Q: What does PBEsol on HSE06 geometries give for Mn_{Al} in 2H-AlN (charge +2, spin 1, about C3v symmetry, nucleus: Mn with 4 N at 1.80 to 1.81 Å, part of the defect and with the most spin) (remark: not checked against measurements)?
A: The nuclear quadrupole coupling constant of ⁵⁵Mn is 2.47 MHz.

Task: estimate the HSE result for the Mn_{Ga}–N_{i} center in wurtzite GaN [P63mc, #186] (charge 0, spin 5/2, about C1 symmetry, nucleus: Mn with 5 N at 1.89 to 2.07 Å, part of the defect and with the most spin) (remark: not checked against measurements; a state with opposed spins is lower; not HSE06's ground state; the sign means little, as η is near 1).
Answer: nuclear quadrupole coupling constant of ⁵⁵Mn -27.3 MHz and nuclear quadrupole coupling asymmetry η 0.99

Q: What does DD-PBE0 on HSE06 geometries give for Mn on Ti's site in rutile TiO2 [P42/mnm] (charge -2, spin 5/2, about D2h symmetry, nucleus: Mn with 6 O at 2.07 to 2.11 Å, part of the defect and with the most spin) (remark: not checked against measurements)?
A: The nuclear quadrupole coupling constant of ⁵⁵Mn is 15.5 MHz.

Task: estimate the DD-PBE0 on HSE06 geometries result for Mn_{In} in zinc-blende InP [F-43m, #216] (charge -1, spin 5/2, about Td symmetry, nucleus: Mn with 4 P at 2.48 Å, part of the defect and with the most spin) (remark: not checked against measurements).
Answer: nuclear quadrupole coupling constant of ⁵⁵Mn 0.00 MHz

Task: estimate the HSE result for Mn_{Mg} in periclase (MgO) (charge +1, spin 2, about D4h symmetry, nucleus: Mn with 6 O at 1.98 to 2.17 Å, part of the defect and with the most spin) (remark: not checked against measurements).
Answer: nuclear quadrupole coupling constant of ⁵⁵Mn -58.6 MHz and nuclear quadrupole coupling asymmetry η 0.00

Task: estimate the DD-PBE0 on HSE06 geometries result for Mn_{La} in A-La2O3 (charge +2, spin 1, about C3v symmetry, nucleus: Mn with 4 O at 1.68 to 1.73 Å, part of the defect and with the most spin) (remark: not checked against measurements).
Answer: nuclear quadrupole coupling constant of ⁵⁵Mn 6.56 MHz

Task: estimate the PBEsol on HSE06 geometries result for Mn_{Ga} in ZB AsGa (charge -1, spin 5/2, about Td symmetry, nucleus: Mn with 4 As at 2.51 Å, part of the defect and with the most spin) (remark: not checked against measurements).
Answer: nuclear quadrupole coupling constant of ⁵⁵Mn 0.00 MHz